{"formula": "BaLaNO", "sg": "Pmc21", "case": "neutral O vacancy, 32-atom cell, from the pure elements", "xc": "PBEsol+D3(BJ)", "remark": "doubtful: it includes the strain energy of another functional's geometry", "formation energy [eV]": 6.13}